PBEsol run on tetragonal (P42/nmc) HfO2 with Si on 6.25% of the cation sites, clamped to the polar phase's (001) plane at +1% biaxial strain, in its own lowest orientation, one quasi-random Hf30Si2O64 cell (remark: not checked against measurements; the tetragonal cell is distorted, and is tetragonal only on average) finished: smallest pseudocubic lattice constant = 5.017 Å, intermediate pseudocubic lattice parameter = 5.038 Å, long-axis lattice parameter of the pseudocubic cell = 5.317 Å
LDA run on tetragonal polymorph of HfO2 (P42/nmc) with 3.12% of its cation sites taken by La and 3.12% by Nb, zero stress, one Hf30LaNbO64 special quasirandom structure (SQS) (remark: not checked against measurements; the tetragonal cell is distorted, and is tetragonal only on average) finished: smallest pseudocubic lattice constant = 5.027 Å, intermediate pseudocubic lattice parameter = 5.047 Å, long-axis lattice parameter of the pseudocubic cell = 5.151 Å
r2SCAN run on La-substituted m-phase Hf0.5Zr0.5O2 (P21/c) with a La cation fraction of 6.25% and a compensating O-vacancy fraction of 1.56%, epitaxially strained to the (001) plane of the polar phase at -1% biaxial strain, in its own lowest-energy orientation, single Hf15Zr15La2O63 SQS (remark: not checked against measurements) finished: smallest pseudocubic lattice constant = 5.027 Å, intermediate pseudocubic lattice parameter = 5.245 Å, long-axis lattice parameter of the pseudocubic cell = 5.350 Å
HSE06 run on ZrO2 in the tetragonal P42/nmc phase with 6.25% tellurium substitution on the cation sublattice, zero stress, one Zr30Te2O64 special quasirandom structure (SQS) (remark: not checked against measurements; the tetragonal cell is distorted, and is tetragonal only on average) finished: smallest pseudocubic lattice constant = 5.107 Å, intermediate pseudocubic lattice parameter = 5.119 Å, long-axis lattice parameter of the pseudocubic cell = 5.256 Å
r2SCAN run on Mg-substituted m-phase HfO2 (P21/c) with a Mg cation fraction of 3.12% and a compensating O-vacancy fraction of 1.56%, epitaxially strained to the (001) plane of the polar phase at +1% biaxial strain, in its own lowest-energy orientation, single Hf31MgO63 SQS (remark: not checked against measurements) finished: smallest pseudocubic lattice constant = 5.078 Å, intermediate pseudocubic lattice parameter = 5.240 Å, long-axis lattice parameter of the pseudocubic cell = 5.291 Å
r²SCAN+rVV10 run on monoclinic (P21/c) Hf0.5Zr0.5O2 with Ce on 6.25% of the cation sites, clamped to the polar phase's (001) plane at -2% biaxial strain, in its own lowest orientation, one quasi-random Hf15Zr15Ce2O64 cell (remark: not checked against measurements) finished: smallest pseudocubic lattice constant = 4.965 Å, intermediate pseudocubic lattice parameter = 5.165 Å, long-axis lattice parameter of the pseudocubic cell = 5.372 Å
PBEsol run on tetragonal (P42/nmc) ZrO2 with Sr on 3.12% of the cation sites and compensating vacancies on 1.56% of the O sites, clamped to the polar phase's (001) plane at +1% biaxial strain, in its own lowest orientation, one quasi-random Zr31SrO63 cell (remark: not checked against measurements; the tetragonal cell is distorted, and is tetragonal only on average) finished: smallest pseudocubic lattice constant = 5.073 Å, intermediate pseudocubic lattice parameter = 5.106 Å, long-axis lattice parameter of the pseudocubic cell = 5.319 Å
r2SCAN run on antipolar orthorhombic (Pbca) Hf0.5Zr0.5O2 with Te on 3.12% of the cation sites, stress-free, one quasi-random Zr16Hf15TeO64 cell (remark: not checked against measurements) finished: smallest pseudocubic lattice constant = 5.037 Å, intermediate pseudocubic lattice parameter = 5.091 Å, long-axis lattice parameter of the pseudocubic cell = 5.258 Å
r2SCAN run on P42/nmc-phase Hf0.5Zr0.5O2 with 3.12% La and 3.12% Al cation substitution, compensated by vacancies on 1.56% of the O sites, zero stress, one Hf15Zr15LaAlO63 special quasirandom structure (SQS) (remark: not checked against measurements; the tetragonal cell is distorted, and is tetragonal only on average) finished: smallest pseudocubic lattice constant = 5.101 Å, intermediate pseudocubic lattice parameter = 5.122 Å, long-axis lattice parameter of the pseudocubic cell = 5.143 Å
PBEsol run on ZrO2 in the tetragonal P42/nmc phase with 18.8% germanium substitution on the cation sublattice, zero stress, one Zr26Ge6O64 special quasirandom structure (SQS) (remark: not checked against measurements) finished: smallest pseudocubic lattice constant = 5.017 Å, intermediate pseudocubic lattice parameter = 5.017 Å, long-axis lattice parameter of the pseudocubic cell = 5.218 Å
HSE06 run on P42/nmc-phase Hf0.5Zr0.5O2 with 6.25% La and 3.12% Ti cation substitution, compensated by vacancies on 1.56% of the O sites, zero stress, one Zr15Hf14La2TiO63 special quasirandom structure (SQS) (remark: not checked against measurements; the tetragonal cell is distorted, and is tetragonal only on average) finished: smallest pseudocubic lattice constant = 5.109 Å, intermediate pseudocubic lattice parameter = 5.129 Å, long-axis lattice parameter of the pseudocubic cell = 5.206 Å
r2SCAN run on Ca-doped m-ZrO2 (space group P21/c), 3.12 cat.% Ca, with 1.56% compensating and 3.12% uncompensated vacancies on the O sites, zero stress, one Zr31CaO61 special quasirandom structure (SQS) (remark: not checked against measurements; only r2SCAN+rVV10 found the lowest electronic state) finished: smallest pseudocubic lattice constant = 5.157 Å, intermediate pseudocubic lattice parameter = 5.222 Å, long-axis lattice parameter of the pseudocubic cell = 5.327 Å
HSE06 run on (Sr, W) co-doped monoclinic ZrO2 (P21/c) with 3.12% Sr and 3.12% W on the cation sites, zero stress, one Zr30SrWO64 special quasirandom structure (SQS) (remark: not checked against measurements) finished: smallest pseudocubic lattice constant = 5.165 Å, intermediate pseudocubic lattice parameter = 5.205 Å, long-axis lattice parameter of the pseudocubic cell = 5.336 Å
LDA run on tetragonal (P42/nmc) Hf0.5Zr0.5O2 with Ti on 12.5% of the cation sites, stress-free, one quasi-random Hf14Zr14Ti4O64 cell (remark: not checked against measurements; the tetragonal cell is distorted, and is tetragonal only on average) finished: smallest pseudocubic lattice constant = 4.995 Å, intermediate pseudocubic lattice parameter = 5.006 Å, long-axis lattice parameter of the pseudocubic cell = 5.142 Å
r2SCAN run on P42/nmc-phase HfO2 with 6.25% La and 6.25% Y cation substitution, compensated by vacancies on 3.12% of the O sites, zero stress, one Hf28La2Y2O62 special quasirandom structure (SQS) (remark: not checked against measurements; the tetragonal cell is distorted, and is tetragonal only on average) finished: smallest pseudocubic lattice constant = 5.129 Å, intermediate pseudocubic lattice parameter = 5.130 Å, long-axis lattice parameter of the pseudocubic cell = 5.183 Å
r²SCAN+rVV10 run on silicon-doped HfO2 in the non-polar orthorhombic Pbcn structure, with Si on 3.12% of cation sites and uncompensated V_O on 3.12% of O sites, zero stress, one Hf31SiO62 special quasirandom structure (SQS) (remark: not checked against measurements) finished: smallest pseudocubic lattice constant = 4.903 Å, intermediate pseudocubic lattice parameter = 5.169 Å, long-axis lattice parameter of the pseudocubic cell = 5.688 Å
LDA run on (Y, Ta) co-doped monoclinic Hf0.5Zr0.5O2 (P21/c) with 3.12% Y and 3.12% Ta on the cation sites, zero stress, one Hf15Zr15YTaO64 special quasirandom structure (SQS) (remark: not checked against measurements) finished: smallest pseudocubic lattice constant = 5.071 Å, intermediate pseudocubic lattice parameter = 5.165 Å, long-axis lattice parameter of the pseudocubic cell = 5.228 Å
r2SCAN run on ZrO2 in the tetragonal P42/nmc structure with Ba replacing 3.12% of the cations, charge-balanced by vacancies on 1.56% of the O sites, epitaxially strained to the (111) plane of the polar phase at -3% biaxial strain, in its own lowest-energy orientation, single Zr31BaO63 SQS (remark: not checked against measurements; the tetragonal cell is distorted, and is tetragonal only on average) finished: smallest pseudocubic lattice constant = 5.148 Å, intermediate pseudocubic lattice parameter = 5.153 Å, long-axis lattice parameter of the pseudocubic cell = 5.313 Å
PBEsol run on Pbcn-phase Hf0.5Zr0.5O2 with Ce substituting 6.25% of the cations, zero stress, one Hf15Zr15Ce2O64 special quasirandom structure (SQS) finished: smallest pseudocubic lattice constant = 4.987 Å, intermediate pseudocubic lattice parameter = 5.209 Å, long-axis lattice parameter of the pseudocubic cell = 5.681 Å
LDA run on monoclinic (P21/c) Hf0.5Zr0.5O2 with Al on 3.12% of the cation sites and Ta on 3.12% of the cation sites, stress-free, one quasi-random Hf15Zr15AlTaO64 cell (remark: not checked against measurements) finished: smallest pseudocubic lattice constant = 5.051 Å, intermediate pseudocubic lattice parameter = 5.137 Å, long-axis lattice parameter of the pseudocubic cell = 5.224 Å
r²SCAN+rVV10 run on La-substituted m-phase HfO2 (P21/c) with a La cation fraction of 6.25% and a compensating O-vacancy fraction of 1.56%, epitaxially strained to the (001) plane of the polar phase at -3% biaxial strain, in its own lowest-energy orientation, single Hf30La2O63 SQS (remark: not checked against measurements) finished: smallest pseudocubic lattice constant = 4.892 Å, intermediate pseudocubic lattice parameter = 5.106 Å, long-axis lattice parameter of the pseudocubic cell = 5.384 Å
LDA run on tetragonal polymorph of Hf0.5Zr0.5O2 (P42/nmc) with 12.5% of its cation sites taken by Al and 12.5% by Ta, zero stress, one Hf12Zr12Al4Ta4O64 special quasirandom structure (SQS) (remark: not checked against measurements; the tetragonal cell is distorted, and is tetragonal only on average) finished: smallest pseudocubic lattice constant = 4.970 Å, intermediate pseudocubic lattice parameter = 4.995 Å, long-axis lattice parameter of the pseudocubic cell = 5.153 Å
r²SCAN+rVV10 run on nonpolar orthorhombic Pbcn polymorph of HfO2 at an Er cation fraction of 6.25% and a compensating O-vacancy site fraction of 1.56%, zero stress, one Hf30Er2O63 special quasirandom structure (SQS) (remark: not checked against measurements) finished: smallest pseudocubic lattice constant = 4.954 Å, intermediate pseudocubic lattice parameter = 5.201 Å, long-axis lattice parameter of the pseudocubic cell = 5.653 Å
LDA run on tetragonal (P42/nmc) ZrO2 with Si on 6.25% of the cation sites, clamped to the polar phase's (001) plane at +2% biaxial strain, in its own lowest orientation, one quasi-random Zr30Si2O64 cell (remark: not checked against measurements; the tetragonal cell is distorted, and is tetragonal only on average) finished: smallest pseudocubic lattice constant = 4.966 Å, intermediate pseudocubic lattice parameter = 5.104 Å, long-axis lattice parameter of the pseudocubic cell = 5.342 Å
LDA run on P42/nmc-phase Hf0.5Zr0.5O2 with 3.12% Ga and 3.12% Sc cation substitution, compensated by vacancies on 1.56% of the O sites, zero stress, one Hf15Zr15GaScO63 special quasirandom structure (SQS) (remark: not checked against measurements) finished: smallest pseudocubic lattice constant = 5.012 Å, intermediate pseudocubic lattice parameter = 5.014 Å, long-axis lattice parameter of the pseudocubic cell = 5.085 Å
r²SCAN+rVV10 run on HfO2 in the tetragonal P42/nmc structure with Al replacing 6.25% of the cations, charge-balanced by vacancies on 1.56% of the O sites, epitaxially strained to the (001) plane of the polar phase at -3% biaxial strain, in its own lowest-energy orientation, single Hf30Al2O63 SQS (remark: not checked against measurements; the tetragonal cell is distorted, and is tetragonal only on average) finished: smallest pseudocubic lattice constant = 4.848 Å, intermediate pseudocubic lattice parameter = 5.066 Å, long-axis lattice parameter of the pseudocubic cell = 5.234 Å
LDA run on Y-substituted m-phase Hf0.5Zr0.5O2 (P21/c) with an Y cation fraction of 6.25% and a compensating O-vacancy fraction of 1.56%, epitaxially strained to the (001) plane of the polar phase at 0% biaxial strain, in its own lowest-energy orientation, single Hf15Zr15Y2O63 SQS (remark: not checked against measurements) finished: smallest pseudocubic lattice constant = 5.012 Å, intermediate pseudocubic lattice parameter = 5.207 Å, long-axis lattice parameter of the pseudocubic cell = 5.252 Å
LDA run on antipolar orthorhombic (Pbca) HfO2 with La on 3.12% of the cation sites, Sc on 3.12% of the cation sites and compensating vacancies on 1.56% of the O sites, stress-free, one quasi-random Hf30LaScO63 cell (remark: not checked against measurements) finished: smallest pseudocubic lattice constant = 4.955 Å, intermediate pseudocubic lattice parameter = 5.025 Å, long-axis lattice parameter of the pseudocubic cell = 5.186 Å
r2SCAN run on ZrO2 in the tetragonal P42/nmc phase with 3.12% silicon substitution on the cation sublattice, zero stress, one Zr31SiO64 special quasirandom structure (SQS) (remark: not checked against measurements) finished: smallest pseudocubic lattice constant = 5.084 Å, intermediate pseudocubic lattice parameter = 5.084 Å, long-axis lattice parameter of the pseudocubic cell = 5.219 Å
r2SCAN run on tetragonal (P42/nmc) HfO2 with Sr on 9.38% of the cation sites and compensating vacancies on 4.69% of the O sites, stress-free, one quasi-random Hf29Sr3O61 cell (remark: not checked against measurements; the tetragonal cell is distorted, and is tetragonal only on average) finished: smallest pseudocubic lattice constant = 5.120 Å, intermediate pseudocubic lattice parameter = 5.132 Å, long-axis lattice parameter of the pseudocubic cell = 5.173 Å
r²SCAN+rVV10 run on tetragonal polymorph of ZrO2 (P42/nmc) with 6.25% of its cation sites taken by Si and 6.25% by Ti, zero stress, one Zr28Si2Ti2O64 special quasirandom structure (SQS) (remark: not checked against measurements; the tetragonal cell is distorted, and is tetragonal only on average) finished: smallest pseudocubic lattice constant = 5.034 Å, intermediate pseudocubic lattice parameter = 5.049 Å, long-axis lattice parameter of the pseudocubic cell = 5.236 Å
r2SCAN run on Be-substituted m-phase HfO2 (P21/c) with a Be cation fraction of 3.12% and a compensating O-vacancy fraction of 1.56%, epitaxially strained to the (001) plane of the polar phase at +2% biaxial strain, in its own lowest-energy orientation, single Hf31BeO63 SQS (remark: not checked against measurements) finished: smallest pseudocubic lattice constant = 5.107 Å, intermediate pseudocubic lattice parameter = 5.146 Å, long-axis lattice parameter of the pseudocubic cell = 5.353 Å